Simulation summary

Q: What does r²SCAN give for a neutral W vacancy defect (v_W) (next to 5 S and 1 Se) in a sheet of MoW2S5Se (27-atom cell, from the pure elements)?
A: The formation energy E_f is 6.7 eV.

Task: estimate the TPSS result for Ca4Sr (space group No. 87) (remark: doubtful: the average over energy may be far from the value at the Fermi level itself, and can even change the other way).
Answer: mean density of states in a window of roughly ±0.4 eV centred on EF 1.150 states/eV per atom

Task: estimate the PBEsol result for a C atom occupying a N lattice site (C_N) (next to 2 Ga and 2 Sc) in Al2Ga3ScN6 (space group No. 8) (16.7% C).
Answer: calculated largest eigenvalue gap in the neighborhood of the Fermi level 1.642 eV and calculated ε(lowest unoccupied) − ε(highest occupied) 0.000 eV

Task: estimate the PBE result for a neutral As-on-Al antisite (As_Al) (next to 2 As and 2 Sb) in Al3As2Sb (space group No. 8) (30-atom cell).
Answer: calculated largest eigenvalue gap in the neighborhood of the Fermi level 0.412 eV and calculated ε(lowest unoccupied) − ε(highest occupied) 0.412 eV

Task: estimate the PBEsol result for β-FeB (001) (space group No. 62) (4.0 Å film).
Answer: mean density of states in a window of roughly ±0.2 eV centred on EF 0.401 states/eV per atom, DOS spin polarization near EF -33.81 % and maximum local spin moment 2.297 Bohr magnetons

Task: estimate the PBEsol result for Ti3Ta3Ru4Cu2 (space group P-3m1).
Answer: mean density of states in a window of roughly ±0.4 eV centred on EF 0.599 states/eV per atom

Q: What does mBJ give for an In atom occupying a Zn lattice site (In_Zn) in ZnCdMg2Te4 (space group No. 156) (1 in 4) (remark: doubtful: the moment doesn't fit the electron count, so bands are partly filled on this k-mesh)?
A: The total spin magnetic moment of the cell is 0.556 Bohr magnetons and the maximum local spin moment is 0.160 Bohr magnetons.

Q: What does r²SCAN+rVV10 give for a Ga atom occupying a Si lattice site (Ga_Si) (site 3 of 4) in TiHfSi4 (space group No. 38) (25% Ga)?
A: The mean density of states in a window of roughly ±0.4 eV centred on EF is 0.283 states/eV per atom.

Q: What does r²SCAN give for a (001) film of CoFe (about 8 Å thick ({110} on the underlying cubic axes), with Mn for the outermost Fe)?
A: The mean density of states in a window of roughly ±0.2 eV centred on EF is 0.858 states/eV per atom, the DOS spin polarization near EF is -58.17 % and the maximum local spin moment is 3.489 Bohr magnetons.

Task: estimate the PBE result for the (11-20) surface of RbCd4As3 (space group R-3m) (4.5 Å film).
Answer: ionisation energy 3.9 eV

Task: estimate the SevenNet-0 (machine-learned potential) result for Hf4TaNb3Re4 (space group P2/m).
Answer: cell volume per atom 19 A^3/atom

Q: What does PBEsol give for the (11-20) surface of TiMoN2 (space group P-6m2) (7.2 Å film)?
A: The vacuum work function is 4.1 eV.

Task: estimate the PBE result for a P atom occupying an O lattice site (P_O) (next to 1 Ta) in Ta2ScYO8 (space group No. 3) (1 in 16).
Answer: total spin magnetic moment of the cell 1 Bohr magnetons and maximum local spin moment 0.317 Bohr magnetons

Task: estimate the PBE+D3 result for a sheet of In2TeSe (space group No. 160) (1 layer) (remark: doubtful).
Answer: electron affinity 4.3 eV

Task: estimate the RPBE result for TiGeSi (space group No. 22).
Answer: mean density of states in a window of roughly ±0.2 eV centred on EF 0.372 states/eV per atom

Q: What does r²SCAN give for Zn2MgSe3 (010) (space group No. 44) (18.3 Å film)?
A: The average nearest-neighbor distance is 2.446 Å, the height difference between the highest and lowest nuclei in the film is 16.68 Å and the shortest interatomic contact is 2.388 Å.

Q: What does PW91 give for a sheet of HgPbTe2 (space group No. 160) (1 layer)?
A: The effective mass of electrons is 0.07 m₀.

Task: estimate the PBE result for the (001) surface of MnP-type PdSi (space group Pnma) (12.2 Å film) (remark: doubtful: it includes the strain energy of another functional's geometry).
Answer: specific surface energy 1.5 J m-2

Task: estimate the PBEsol result for the (010) surface of PdNiGeSi (space group Pmc21) (17.8 Å film).
Answer: specific surface energy 1.9 J m-2

Q: What does r²SCAN give for HgSbAsO6 (space group No. 149)?
A: The cell volume per atom is 12 A^3/atom.

Task: estimate the PBEsol result for a H atom occupying an O lattice site (H_O) in Nb2SrBaO6 (space group No. 139) (1 in 18).
Answer: mean density of states in a window of roughly ±0.4 eV centred on EF 0.296 states/eV per atom

Task: estimate the HSE06 result for the (110) surface of TiSnS4 (space group Imma) (7.5 Å film).
Answer: electron affinity 5.2 eV

Q: What does B3LYP give for a sheet of Sn3ZnO4 (space group No. 107) (3 layers)?
A: The calculated minimum direct band gap is 2.940 eV.

Task: estimate the PBE result for Co3Ge2SeS (space group R3m) (remark: doubtful: it includes the strain energy of another functional's geometry).
Answer: ΔHf -0.2 eV per atom